PBE0-D3(BJ)//ωB97X-D3(BJ) run on gas-phase dissociation Fe(C6H6)(C4H6) → Fe(C6H6) + 1,3-C4H6, ligand: butadiene (remark: not checked against measurements; the double hybrid and the other functionals disagree) finished: bond dissociation energy at 0 K = 2.12 eV
ωB97M-V//ωB97X-D3(BJ) run on gas-phase dissociation VEt3(OH) → VEt3 + OH (remark: not checked against measurements) finished: bond dissociation energy at 0 K = 4.25 eV
B2GP-PLYP-D3(BJ)//ωB97X-D3(BJ) run on the gas-phase dissociation SbCl3(NMe3) → SbCl2(NMe3) + Cl (remark: not checked against measurements) finished: bond dissociation energy at 0 K = 3.47 eV
CCSD(T)//ωB97X-D3(BJ) run on gas-phase dissociation SiCl3(OSiMe3) → SiCl3 + OSiMe3 (remark: not checked against measurements) finished: bond dissociation energy at 0 K = 6.01 eV
CCSD(T)//ωB97X-D3(BJ) run on the gas-phase dissociation NbMe5 → NbMe4 + CH3 (remark: not checked against measurements) finished: bond dissociation energy at 0 K = 2.00 eV
CCSD(T)//ωB97X-D3(BJ) run on the gas-phase dissociation AlMe2(CH2tBu) → AlMe2 + CH2tBu (remark: not checked against measurements) finished: bond dissociation energy at 0 K = 3.42 eV
CCSD(T)//ωB97X-D3(BJ) run on the gas-phase dissociation ZnMe2(OMe2) → ZnMe2 + Me2O (remark: not checked against measurements) finished: bond dissociation energy at 0 K = 0.33 eV
B2GP-PLYP-D3(BJ)//ωB97X-D3(BJ) run on the gas-phase dissociation Se(OH)(OtBu) → Se(OtBu) + OH (remark: not checked against measurements) finished: bond dissociation energy at 0 K = 2.79 eV
ωB97M-V//ωB97X-D3(BJ) run on loss of the hfac ligand from gas-phase BCl2(hfac) to give BCl2, hfac: hexafluoroacetylacetonato (remark: not checked against measurements) finished: bond dissociation energy at 0 K = 5.56 eV
ωB97M-V//ωB97X-D3(BJ) run on loss of the hfac ligand from gas-phase TaCl4(hfac) to give TaCl4, hfac: hexafluoroacetylacetonato (remark: not checked against measurements) finished: bond dissociation energy at 0 K = 4.12 eV
PBE0-D3(BJ)//ωB97X-D3(BJ) run on gas-phase dissociation Sc(OH)(OEt)2 → Sc(OH)(OEt) + OEt (remark: not checked against measurements; a structure keeps a stray imaginary mode) finished: bond dissociation energy at 0 K = 4.65 eV
PBE0-D3(BJ)//ωB97X-D3(BJ) run on gas-phase dissociation SiF3(iPr-amd) → SiF3 + iPr-amd, iPr-amd: N,N'-diisopropylacetamidinato (remark: not checked against measurements) finished: bond dissociation energy at 0 K = 4.64 eV